transition-state theory on optB88-vdW//r2SCAN+rVV10 (no better than guessing on published processes) run on bare Si(100), with buckled dimers (p(2×2)) versus amorphous SiO2 with 4.1 OH per nm², initial uptake of Ge2H6 with no inhibitor, precursor at 10 Pa (remark: r2SCAN+rVV10 missed its lab check on sticking probabilities; first steps on ideal surfaces, not a film's selectivity; one patch of a glass that a learned potential made; the limits are for a further step that takes 1 s or no time; the slab has a lower form; this approach missed its lab check on selectivity) finished: log10(uptake rate on bare Si / uptake rate on SiO2) at 600 °C (lower bound) = 7.6, upper limit on the base-10 logarithm of the ratio of precursor uptake rates on bare silicon versus SiO2 at 600 °C = 9.5